Calculated properties

When polar orthorhombic (Pca21) ZrO2 with Sr on 3.12% of the cation sites and compensating vacancies on 1.56% of the O sites ((001) film at +2% biaxial strain, one quasi-random Zr31SrO63 cell, uniform polarization reversal with the polar and spacer layers swapping roles) is calculated with DFT (LDA) (remark: the same calculation in r2SCAN+rVV10 missed its lab check; real films switch at far lower fields), the intrinsic coercive field from the maximum slope of the switching path, forward is 28.6 MV/cm and the intrinsic coercive field for backward switching, from the steepest slope of the energy path is 16.9 MV/cm.
We ran r2SCAN+rVV10 on Hf0.5Zr0.5O2:(Y,F) in the polar Pca2₁ phase, 6.25% cation-site Y and 3.12% anion-site F (zero stress, single Hf15Zr15Y2O62F2 SQS cell, homogeneous polarization switching with polar and spacer layers interchanged) (remark: this method missed its lab check; real films switch at far lower fields) and found that its intrinsic coercive field from the maximum slope of the switching path, forward is 12.9 MV/cm and its intrinsic coercive field for backward switching, from the steepest slope of the energy path is 9.1 MV/cm.
We ran DFT-r2SCAN on w-GaN:B with B at 4.17% of cation sites ((0001) epitaxial film, biaxial strain of +2%, alloy modelled by one Ga46B2N48 SQS, spatially uniform P reversal passing through hexagonal BN-like layers) (remark: the same calculation in r2SCAN+rVV10 missed its lab check; real films switch at far lower fields) and found that its intrinsic coercive field from the maximum slope of the switching path, forward is 37.6 MV/cm and its intrinsic coercive field for backward switching, from the steepest slope of the energy path is 37.8 MV/cm.
We ran r2SCAN+rVV10 on polar orthorhombic (Pca21) Hf0.5Zr0.5O2 with Ce on 3.12% of the cation sites (zero stress, single Zr16Hf15CeO64 SQS cell, homogeneous polarization switching with polar and spacer layers interchanged) (remark: this method missed its lab check; another path to the same state is lower; real films switch at far lower fields) and found that its intrinsic coercive field from the maximum slope of the switching path, forward is 16.3 MV/cm and its intrinsic coercive field for backward switching, from the steepest slope of the energy path is 16.5 MV/cm.
When polar orthorhombic (Pca21) Hf0.5Zr0.5O2 with Si on 6.25% of the cation sites and uncompensated vacancies on 3.12% of the O sites (stress-free, one quasi-random Hf15Zr15Si2O62 cell, uniform polarization reversal with oxygen crossing the cation planes, through Pbcm) is calculated with DFT-r2SCAN (remark: the same calculation in r2SCAN+rVV10 missed its lab check; the polar phase is strongly distorted; real films switch at far lower fields), the intrinsic coercive field from the maximum slope of the switching path, forward is 32.0 MV/cm and the intrinsic coercive field for backward switching, from the steepest slope of the energy path is 19.9 MV/cm.
When w-Al0.67Sc0.33N:Lu with Lu at 8.33% of cation sites (zero stress, single Al28Sc16Lu4N48 SQS, homogeneous polarization switching via the nonpolar h-BN-like phase) is calculated with DFT-r2SCAN (remark: the same calculation in r2SCAN+rVV10 missed its lab check; real films switch at far lower fields), the intrinsic coercive field from the maximum slope of the switching path, forward is 12.1 MV/cm and the intrinsic coercive field for backward switching, from the steepest slope of the energy path is 12.0 MV/cm.
When polar orthorhombic (Pca21) Hf0.5Zr0.5O2 with Y on 6.25% of the cation sites and compensating vacancies on 1.56% of the O sites ((111) film at -1% biaxial strain, one quasi-random Hf15Zr15Y2O63 cell, uniform polarization reversal with oxygen crossing the cation planes, through Pbcm) is calculated with r2SCAN+rVV10 (remark: this method missed its lab check; real films switch at far lower fields), the intrinsic coercive field from the maximum slope of the switching path, forward is 16.8 MV/cm and the intrinsic coercive field for backward switching, from the steepest slope of the energy path is 15.5 MV/cm.
When polar orthorhombic (Pca21) Hf0.5Zr0.5O2 with Ge on 6.25% of the cation sites (uniform switching through the tetragonal structure, (001) film, ε_biax = 0%, one quasirandom Hf15Zr15Ge2O64 cell) is calculated with DFT-r2SCAN (remark: the same calculation in r2SCAN+rVV10 missed its lab check; the tetragonal structure is distorted; real films switch at far lower fields), the intrinsic coercive field from the maximum slope of the switching path, forward is 8.1 MV/cm and the intrinsic coercive field for backward switching, from the steepest slope of the energy path is 9.0 MV/cm.
We ran DFT-r2SCAN on ZrO2 in the polar orthorhombic Pca2_1 structure doped with Si at 3.12% of cation sites and containing uncompensated O vacancies at 1.56% of O sites (no applied stress, one quasirandom Zr31SiO63 supercell, single-domain homogeneous reversal by way of the T phase (P4_2/nmc)) (remark: the same calculation in r2SCAN+rVV10 missed its lab check; real films switch at far lower fields) and found that its intrinsic coercive field from the maximum slope of the switching path, forward is 5.9 MV/cm and its intrinsic coercive field for backward switching, from the steepest slope of the energy path is 5.4 MV/cm.
We ran DFT-r2SCAN on polar orthorhombic (Pca21) ZrO2 with Y on 12.5% of the cation sites and F on 6.25% of the anion sites (stress-free, one quasi-random Zr28Y4O60F4 cell, uniform polarization reversal with oxygen crossing the cation planes, through Pbcm) (remark: the same calculation in r2SCAN+rVV10 missed its lab check; real films switch at far lower fields) and found that its intrinsic coercive field from the maximum slope of the switching path, forward is 14.4 MV/cm and its intrinsic coercive field for backward switching, from the steepest slope of the energy path is 14.4 MV/cm.
We ran DFT (LDA) on polar orthorhombic (Pca21) HfO2 with Mg on 3.12% of the cation sites and compensating vacancies on 1.56% of the O sites (stress-free, one quasi-random Hf31MgO63 cell, uniform polarization reversal with oxygen crossing the cation planes, through Pbcm) (remark: the same calculation in r2SCAN+rVV10 missed its lab check; real films switch at far lower fields) and found that its intrinsic coercive field from the maximum slope of the switching path, forward is 18.0 MV/cm and its intrinsic coercive field for backward switching, from the steepest slope of the energy path is 17.9 MV/cm.
When polar orthorhombic ZrO2 (space group 29) with cation-site Y at 6.25% and compensating O vacancies on 1.56% of the O sublattice (no applied stress, one quasirandom Zr30Y2O63 supercell, single-domain homogeneous reversal by way of the T phase (P4_2/nmc)) is calculated with r2SCAN+rVV10 (remark: this method missed its lab check; real films switch at far lower fields), the intrinsic coercive field from the maximum slope of the switching path, forward is 7.6 MV/cm and the intrinsic coercive field for backward switching, from the steepest slope of the energy path is 5.6 MV/cm.
We ran DFT-r2SCAN on Mg-doped wurtzite ZnO with Mg on 25% of cation sites, filling adjacent (0001) planes one after another (zero stress, Zn36Mg12O48 supercell, homogeneous polarization switching via the layered hexagonal phase) (remark: the same calculation in r2SCAN+rVV10 missed its lab check; real films switch at far lower fields) and found that its intrinsic coercive field from the maximum slope of the switching path, forward is 15.2 MV/cm and its intrinsic coercive field for backward switching, from the steepest slope of the energy path is 15.2 MV/cm.
When polar orthorhombic (Pca21) ZrO2 with N on 3.12% of the anion sites and compensating vacancies on 1.56% of the O sites (stress-free, Zr32O61N2 cell, uniform polarization reversal with oxygen crossing the cation planes, through Pbcm) is calculated with DFT (LDA) (remark: the same calculation in r2SCAN+rVV10 missed its lab check; real films switch at far lower fields), the intrinsic coercive field from the maximum slope of the switching path, forward is 16.5 MV/cm and the intrinsic coercive field for backward switching, from the steepest slope of the energy path is 16.5 MV/cm.
We ran DFT (LDA) on polar orthorhombic (Pca21) Hf0.25Zr0.75O2 with uncompensated vacancies on 1.56% of the O sites (stress-free, one quasi-random Zr24Hf8O63 cell, uniform polarization reversal with the polar and spacer layers swapping roles) (remark: the same calculation in r2SCAN+rVV10 missed its lab check; real films switch at far lower fields) and found that its intrinsic coercive field from the maximum slope of the switching path, forward is 12.8 MV/cm and its intrinsic coercive field for backward switching, from the steepest slope of the energy path is 11.1 MV/cm.
When polar orthorhombic HfO2 doped with 12.5% Ce (cation-site basis), dopant-ordered by filling adjacent cation planes perpendicular to the Pca2_1 c axis in turn (Hf28Ce4O64 simulation cell under stress-free conditions, homogeneous 180° switching through the Pbcm structure with oxygen crossing the metal-atom planes) is calculated with DFT-r2SCAN (remark: the same calculation in r2SCAN+rVV10 missed its lab check; real films switch at far lower fields), the intrinsic coercive field from the maximum slope of the switching path, forward is 16.9 MV/cm and the intrinsic coercive field for backward switching, from the steepest slope of the energy path is 16.9 MV/cm.